Formula; Space group; System; Method; Remark; Result
alpha-Si3N4; P31c; Si-site Gd, Wyckoff position 6c, coordinated by 4 N at an average distance of 1.74 Å; DD-RSH-CAM; "the carriers may be the host's own; a charge may not be stable; this method missed its lab check; 4f levels left out"; "transition level ε(3−/−) measured from the VBM 6.38 eV; transition level ε(3−/−) measured down from the CBM 0.88 eV"
an adatom of As on free-standing monolayer 2H-WSe2; -; -; r2SCAN+rVV10 with spin–orbit coupling; "the same atoms are lower as another defect; such values missed their lab check"; "transition level ε(0/+) measured from the VBM -0.12 eV; transition level ε(0/+) measured down from the CBM 1.53 eV; charge-state transition energy E(+1/0) on the absolute vacuum scale -5.21 eV; transition level ε(−/0) measured from the VBM 1.31 eV; transition level ε(−/0) measured down from the CBM 0.10 eV; charge-state transition energy E(0/-1) on the absolute vacuum scale -3.78 eV"
baddeleyite-type HfO2; -; Hf-site Y next to Hf-site Ta, most favourable atomic arrangement for each defect charge; DD-r2SCAN; "its two charges lie on unlike sites or axes; not checked against measurements"; "transition level ε(−/0) measured from the VBM 5.22 eV; rate of change with pressure of ET − EV for the (0/-1) level 20 meV/GPa; pressure coefficient of the energy separation from the (0/-1) level up to the CBM -12 meV/GPa"
c-Si; -; F interstitial defect next to a Pt substitutional, total magnetization (μB): 1 for q = 0, 0 for q = -1, metastable minimum for q = 0; HISS; this method missed its lab check; "transition level ε(−/0) measured from the VBM 0.66 eV; transition level ε(−/0) measured down from the CBM 0.76 eV"